Formula	Case	Method	Remark	Smallest of the three pseudocubic lattice parameters [Å]	Intermediate pseudocubic lattice parameter [Å]	max(apc, bpc, cpc) [Å]
P42/nmc tetragonal ZrO2 containing 6.25% silicon and 6.25% cerium on the metal sites	stress-free, one quasi-random Zr28Si2Ce2O64 cell	r²SCAN	not checked against measurements; the tetragonal cell is distorted, and is tetragonal only on average	5.098	5.100	5.279
antipolar orthorhombic (Pbca) Hf0.5Zr0.5O2 with Lu on 6.25% of the cation sites and Ta on 6.25% of the cation sites	stress-free, one quasi-random Hf14Zr14Lu2Ta2O64 cell	r2SCAN+rVV10	not checked against measurements	5.013	5.069	5.238
tetragonal P42/nmc ZrO2 with Ge substituting 6.25% of the cations	clamped to the polar phase's (001) plane at -1% biaxial strain, in its own lowest orientation, one quasi-random Zr30Ge2O64 cell	r²SCAN	not checked against measurements	5.003	5.104	5.265
tetragonal (P42/nmc) HfO2 with Al on 6.25% of the cation sites and Nb on 6.25% of the cation sites	stress-free, one quasi-random Hf28Al2Nb2O64 cell	HSE	not checked against measurements; the tetragonal cell is distorted, and is tetragonal only on average	5.044	5.085	5.245
Al-W co-doped m-ZrO2 (P21/c), 6.25 cat% Al and 3.12 cat% W	stress-free, one quasi-random Zr29Al2WO64 cell	r²SCAN	not checked against measurements	5.129	5.160	5.352
monoclinic (P21/c) HfO2 with La on 12.5% of cation sites and F on 6.25% of anion sites	stress-free, one quasi-random Hf28La4O60F4 cell	LDA	not checked against measurements	5.161	5.174	5.311
tetragonal (P42/nmc) phase of Hf0.5Zr0.5O2 doped with Sc on 6.25% of cation sites, with 1.56% of the O sites vacant for charge compensation	clamped to the polar phase's (111) plane at -3% biaxial strain, in its own lowest orientation, one quasi-random Hf15Zr15Sc2O63 cell	r²SCAN	not checked against measurements; the tetragonal cell is distorted, and is tetragonal only on average	5.125	5.132	5.273
tetragonal (P42/nmc) Hf0.5Zr0.5O2 with Gd on 6.25% of the cation sites and compensating vacancies on 1.56% of the O sites	clamped to the polar phase's (001) plane at -3% biaxial strain, in its own lowest orientation, one quasi-random Hf15Zr15Gd2O63 cell	LDA	not checked against measurements	4.865	5.056	5.145
Ce-substituted Pbca HfO2 (antipolar orthorhombic), Ce/(all cations) = 6.25%	clamped to the polar phase's (111) plane at +3% biaxial strain, in its own lowest orientation, one quasi-random Hf30Ce2O64 cell	GGA-PBEsol	not checked against measurements	5.101	5.125	5.297
O-deficient, Sc-doped monoclinic Hf0.5Zr0.5O2 (P21/c), 12.5% of cation sites holding Sc and 3.12% of O sites empty for charge neutrality	clamped to the polar phase's (001) plane at -2% biaxial strain, in its own lowest orientation, one quasi-random Hf14Zr14Sc4O62 cell	r2SCAN+rVV10	not checked against measurements	4.943	5.111	5.362
O-deficient, Cr-doped monoclinic HfO2 (P21/c), 18.8% of cation sites holding Cr and 4.69% of O sites empty for charge neutrality	stress-free, one quasi-random Hf26Cr6O61 cell	r2SCAN+rVV10	not checked against measurements	5.073	5.118	5.240
antipolar orthorhombic (Pbca) Hf0.5Zr0.5O2 with Al on 6.25% of the cation sites and compensating vacancies on 1.56% of the O sites	clamped to the polar phase's (111) plane at -1% biaxial strain, in its own lowest orientation, one quasi-random Hf15Zr15Al2O63 cell	r2SCAN+rVV10	not checked against measurements	4.978	5.032	5.199
Si-doped monoclinic Hf0.5Zr0.5O2 (P21/c) with 6.25% of cation sites substituted	clamped to the polar phase's (001) plane at -2% biaxial strain, in its own lowest orientation, one quasi-random Hf15Zr15Si2O64 cell	r²SCAN	not checked against measurements; the monoclinic phase is strongly distorted	4.934	5.213	5.426
O-deficient, Be-doped monoclinic Hf0.5Zr0.5O2 (P21/c), 3.12% of cation sites holding Be and 1.56% of O sites empty for charge neutrality	stress-free, one quasi-random Zr16Hf15BeO63 cell	GGA-PBEsol	not checked against measurements	5.106	5.185	5.290
tetragonal (P42/nmc) HfO2 with Sc on 6.25% of the cation sites and compensating vacancies on 1.56% of the O sites	clamped to the polar phase's (111) plane at -2% biaxial strain, in its own lowest orientation, one quasi-random Hf30Sc2O63 cell	r²SCAN	not checked against measurements; the tetragonal cell is distorted, and is tetragonal only on average	5.105	5.107	5.258
tetragonal (P42/nmc) ZrO2 with Sr on 3.12% of the cation sites and compensating vacancies on 1.56% of the O sites	clamped to the polar phase's (111) plane at -1% biaxial strain, in its own lowest orientation, one quasi-random Zr31SrO63 cell	LDA	not checked against measurements	5.041	5.042	5.118